In4SeS3 [P3m1, trigonal] | PBEsol+D3(BJ) | calculated smallest direct gap 0.543 eV
ZnSiO3 [R3c, rhombohedral] | PET-OMat-S (machine-learned potential) (remark: without LO-TO splitting) | top optical phonon 790 cm-1
GaAlAs2 [Cm, monoclinic], biaxial ε∥ = +0.8%, (100) plane | PBEsol | lattice constant a 14.90 Å | lattice constant b 4.047 Å | lattice constant c 6.995 Å | density 4.397 g/cm³ | mean distance to the nearest neighbour 2.470 Å | shortest distance from Al to its first shell of neighbours 2.468 Å
BaPbFeBiO6 [F-43m, cubic], ferromagnetically ordered | LDA | largest spin moment on one atom 2.541 μB